First-principles data

Within DFT-r2SCAN, Ti2ReB2 (P4/mbm) is found to have a bulk modulus B of 263 GPa.
Within DFT-r2SCAN, Bi4Al7CrO18 (P2) is found to have a bulk modulus B of 120 GPa.
Within DFT-r2SCAN, La3Ni3Zn (Cmcm) is found to have a bulk modulus B of 70 GPa.
Ir2SnSb (Pmc21) was studied in r²SCAN+rVV10, where its bulk modulus B equals 158 GPa.
CrBO3 (R-3c) was studied in DFT-r2SCAN, where its bulk modulus B equals 215 GPa.
Within DFT-r2SCAN, MgIn2SnO6 (R3) is found to have a bulk modulus B of 164 GPa.
Sc3MgN (Pm-3m) was studied in DFT-r2SCAN, where its bulk modulus B equals 96 GPa.
Within r²SCAN+rVV10, Sc4GeTe3 (Pm-3m) is found to have a bulk modulus B of 74 GPa.
Within DFT-r2SCAN, Mg2GeSiN4 (Pmn21) is found to have a bulk modulus B of 174 GPa.
Mn8H5 (P-3m1) was studied in DFT-r2SCAN, where its bulk modulus B equals 79 GPa.
Within DFT-r2SCAN, Ca3MnN3 (Cmcm) is found to have a bulk modulus B of 95 GPa.
Within DFT-r2SCAN, KV2I6 (P-31m) is found to have a bulk modulus B of 14 GPa.
Within DFT-r2SCAN, Cd2Ga2O5 (R3m) is found to have a bulk modulus B of 152 GPa.
Nd5GaTe4 (I4/m) was studied in r²SCAN+rVV10, where its bulk modulus B equals 61 GPa.
Hf2AlGe3 (Amm2) was studied in DFT-r2SCAN, where its bulk modulus B equals 121 GPa.
Within r²SCAN+U, HfMoO4 (I41/amd) is found to have a bulk modulus B of 278 GPa.
Within r²SCAN+rVV10, In5P3S3 (Pmm2) is found to have a bulk modulus B of 43 GPa.
Within r²SCAN+rVV10, Pt2ZnGa2 (P-3m1) is found to have a bulk modulus B of 162 GPa.
Within DFT-r2SCAN, Mn3Ga2Al (Cmmm) is found to have a bulk modulus B of 100 GPa.
Within DFT-r2SCAN, zircon-type LuAsO4 is found to have a bulk modulus B of 151 GPa.
InGa2N3 (Cmc21) was studied in DFT-r2SCAN, where its bulk modulus B equals 176 GPa.
Cr2SiO4 (Fddd) was studied in DFT-r2SCAN, where its bulk modulus B equals 118 GPa. When it is measured, the bulk modulus is 94.7 GPa (thenardite structure, high-pressure structure refinement).
fluorite-type AuIn2 was studied in DFT-r2SCAN, where its bulk modulus B equals 68 GPa.
Co3Pt8 (C2/m) was studied in DFT-r2SCAN, where its bulk modulus B equals 237 GPa.